Simulation summary

compound; space group; system; functional; result
InGa2Al3N6; Cm; (010) surface, 4.8 Å film; GGA-PBEsol; "⟨d_NN⟩ 1.854 Å; geometric slab thickness excluding atomic radii 3.600 Å; shortest nearest-neighbor distance 1.794 Å"
WGeSi(110) surface; I4mm, No. 107; 9.2 Å slab; GGA-PBEsol; "⟨d_NN⟩ 2.547 Å; geometric slab thickness excluding atomic radii 7.271 Å; shortest nearest-neighbor distance 2.493 Å"
CdI2-type HfS2; -; isolated sheet, 3 ML; PBE+D3(BJ); "⟨d_NN⟩ 2.543 Å; distance between the outermost atomic planes 14.47 Å; average spacing between neighboring layers 5.776 Å"
ScGaO3(001) surface; Pnma, No. 62; 5.0 Å slab; r²SCAN; "⟨d_NN⟩ 1.934 Å; geometric slab thickness excluding atomic radii 4.004 Å; shortest nearest-neighbor distance 1.873 Å"
Ge2STe(010) surface; Cm, No. 8; 8.1 Å slab; GGA-PBE; "⟨d_NN⟩ 2.527 Å; geometric slab thickness excluding atomic radii 6.376 Å; shortest nearest-neighbor distance 2.386 Å"
Li2PdO2(010) surface; Immm, No. 71; 7.6 Å slab; GGA-PBEsol; "⟨d_NN⟩ 1.927 Å; geometric slab thickness excluding atomic radii 5.654 Å; shortest nearest-neighbor distance 1.885 Å"
ZnGeCSe; R3m; (11-20) surface, 3.5 Å film; GGA-PBE; "⟨d_NN⟩ 2.023 Å; geometric slab thickness excluding atomic radii 2.635 Å; shortest nearest-neighbor distance 1.839 Å"
CsRbO2(100) surface; Imm2, No. 44; 8.4 Å slab; r²SCAN; "⟨d_NN⟩ 2.139 Å; geometric slab thickness excluding atomic radii 6.682 Å; shortest nearest-neighbor distance 1.502 Å"
rock-salt InN(001) surface; Fm-3m, No. 225; 4.6 Å slab; GGA-PBEsol; "⟨d_NN⟩ 2.294 Å; geometric slab thickness excluding atomic radii 2.320 Å; shortest nearest-neighbor distance 2.294 Å"
aragonite-type PbCO3(010) surface; -; 10.5 Å slab; GGA-PBE; "⟨d_NN⟩ 1.542 Å; geometric slab thickness excluding atomic radii 9.950 Å; shortest nearest-neighbor distance 1.257 Å"
ZnSnN2(100) surface; Pca21, No. 29; 11.8 Å slab; GGA-PBE; "⟨d_NN⟩ 2.014 Å; geometric slab thickness excluding atomic radii 9.834 Å; shortest nearest-neighbor distance 1.904 Å"
AlIn(101) surface; P4/mmm, No. 123; 7.7 Å slab; GGA-PBE; "⟨d_NN⟩ 2.985 Å; geometric slab thickness excluding atomic radii 5.368 Å; shortest nearest-neighbor distance 2.891 Å"
IrCoSi2(001) surface; P21, No. 4; 9.2 Å slab; GGA-PBEsol; "⟨d_NN⟩ 2.339 Å; geometric slab thickness excluding atomic radii 7.491 Å; shortest nearest-neighbor distance 2.282 Å"
B2 CoFe; Pm-3m; (110) surface, 10.0 Å film; GGA-PBE; "⟨d_NN⟩ 2.424 Å; geometric slab thickness excluding atomic radii 8.088 Å; shortest nearest-neighbor distance 2.362 Å"
TaNbP2; Imm2; (100) surface, 6.6 Å film; GGA-PBEsol; "⟨d_NN⟩ 2.446 Å; geometric slab thickness excluding atomic radii 5.226 Å; shortest nearest-neighbor distance 2.383 Å"
RuCuAl4(100) surface; I422, No. 97; 6.0 Å slab; GGA-PBE; "⟨d_NN⟩ 2.514 Å; geometric slab thickness excluding atomic radii 4.740 Å; shortest nearest-neighbor distance 2.496 Å"